Within r2SCAN, hexagonal nickel germanide (space group P6/mmm) is found to have a mean density of states in a window of roughly ±0.2 eV centred on EF of 0.638 states/eV per atom.
orthorhombic NbMn (space group Cmmm) was studied in PBE, where its mean density of states in a window of roughly ±0.2 eV centred on EF equals 1.094 states/eV per atom, its average vF equals 3.937 10⁵ m/s, its spin polarization near the Fermi level equals 35.63 % and its max. atomic spin moment ms equals 0.775 μ_B.
tetragonal RuCuAg (space group I4mm) (+1% biaxial strain in the (110) plane) was studied in PBE, where its mean density of states in a window of roughly ±0.2 eV centred on EF equals 0.885 states/eV per atom and its average vF equals 3.955 10⁵ m/s.
Within PBEsol, orthorhombic YZnSn (space group Ima2) is found to have a mean density of states in a window of roughly ±0.2 eV centred on EF of 0.604 states/eV per atom.
Within LDA, orthorhombic Fe2CoNi (space group Pmmm) (+1% uniaxial strain along [010], other dimensions held) is found to have a mean density of states in a window of roughly ±0.2 eV centred on EF of 1.654 states/eV per atom, an average vF of 1.976 10⁵ m/s, a spin polarization near the Fermi level of 35.96 % and a max. atomic spin moment ms of 1.750 μ_B.
Within LDA, trigonal WPbS2Se2 (space group P3m1) is found to have a mean density of states in a window of roughly ±0.2 eV centred on EF of 0.608 states/eV per atom.
tetragonal Sr2AsH (space group P4/mmm) was studied in r2SCAN (remark: doubtful), where its mean density of states in a window of roughly ±0.2 eV centred on EF equals 0.024 states/eV per atom.
Nb4BPSe2 (space group P-3m1) was studied in PBE, where its mean density of states in a window of roughly ±0.2 eV centred on EF equals 0.556 states/eV per atom.
tetragonal MnFePd3Ni3 (space group P-4m2) (+1% biaxial strain in the (001) plane, other dimensions held) was studied in PBEsol, where its mean density of states in a window of roughly ±0.2 eV centred on EF equals 0.690 states/eV per atom, its spin polarization near the Fermi level equals -41.58 %, its max. atomic spin moment ms equals 3.718 μ_B, its strain energy equals 3.048 meV atom⁻¹ and its direction-averaged in-plane stress σip (positive for tension) equals 4.026 GPa.
Within r2SCAN, rhombohedral MoRe (space group R-3m) is found to have a mean density of states in a window of roughly ±0.2 eV centred on EF of 0.838 states/eV per atom and an average vF of 6.620 10⁵ m/s.
Within PBE, Ti4Nb2CN (space group P-3m1) is found to have a mean density of states in a window of roughly ±0.2 eV centred on EF of 0.997 states/eV per atom.
Within rev-vdW-DF2, trigonal Sn3Si2C3 (space group P3m1) is found to have a mean density of states in a window of roughly ±0.2 eV centred on EF of 0.189 states/eV per atom.
Within revPBE, monoclinic IrCuAl (space group C2/m) (at 8 GPa) is found to have a mean density of states in a window of roughly ±0.2 eV centred on EF of 0.501 states/eV per atom.
Within PBEsol+D3(BJ), tetragonal ordered Mg0.5Hg0.5Te (space group P4/mmm) is found to have a mean density of states in a window of roughly ±0.2 eV centred on EF of 0.346 states/eV per atom.
Within PBE, cubic CuLi2Sn (space group Fm-3m) is found to have a mean density of states in a window of roughly ±0.2 eV centred on EF of 0.300 states/eV per atom and an average vF of 10.27 10⁵ m/s.
rhombohedral cadmium tin phosphide (space group R3m) was studied in LAK, where its mean density of states in a window of roughly ±0.2 eV centred on EF equals 0.045 states/eV per atom.
Within PBE, KCuTeN2 (space group P-4m2) (remark: doubtful) is found to have a mean density of states in a window of roughly ±0.2 eV centred on EF of 0.408 states/eV per atom.
Within PBE, orthorhombic MnFeCo3Pd3 (space group Pmmm) (on the lattice of MnFeCo3Ni3) is found to have a mean density of states in a window of roughly ±0.2 eV centred on EF of 1.097 states/eV per atom, a spin polarization near the Fermi level of 22.88 % and a max. atomic spin moment ms of 2.729 μ_B.
NdAlSi (space group I41md) (-1.5% biaxial strain in the (001) plane) was studied in PBE, where its mean density of states in a window of roughly ±0.2 eV centred on EF equals 2.128 states/eV per atom, its spin polarization near the Fermi level equals 83.98 %, its max. atomic spin moment ms equals 3.085 μ_B, its strain energy equals 21.82 meV atom⁻¹ and its direction-averaged in-plane stress σip (positive for tension) equals -2.045 GPa.
Ba3Al2Sn2 (space group Immm) (+2.4% biaxial strain in the (001) plane) was studied in AM05, where its mean density of states in a window of roughly ±0.2 eV centred on EF equals 0.373 states/eV per atom.
trigonal PdMn (space group P-3m1) was studied in PBE (remark: doubtful), where its mean density of states in a window of roughly ±0.2 eV centred on EF equals 1.163 states/eV per atom and its average vF equals 3.125 10⁵ m/s.
Within PW91, MnCoPd3Ni3 (space group P-4m2) (+1.5% biaxial strain in the (100) plane) is found to have a mean density of states in a window of roughly ±0.2 eV centred on EF of 1.039 states/eV per atom, a spin polarization near the Fermi level of -61.66 % and a max. atomic spin moment ms of 3.513 μ_B.
Within PBEsol, tetragonal NiMn (space group P4/mmm) (on the lattice of NiPt) is found to have a mean density of states in a window of roughly ±0.2 eV centred on EF of 0.722 states/eV per atom, an average vF of 3.974 10⁵ m/s, a spin polarization near the Fermi level of -21.08 %, a max. atomic spin moment ms of 3.500 μ_B, a Drude plasma energy ħω_p averaged over directions of 5.637 eV and a Drude plasma frequency for light polarized in the basal plane of 5.234 eV.
orthorhombic OsRuB4 (space group Pmm2) (+2% biaxial strain in the (001) plane, other dimensions held) was studied in r2SCAN, where its mean density of states in a window of roughly ±0.2 eV centred on EF equals 0.192 states/eV per atom, its strain energy equals 15.59 meV atom⁻¹ and its direction-averaged in-plane stress σip (positive for tension) equals 13.15 GPa.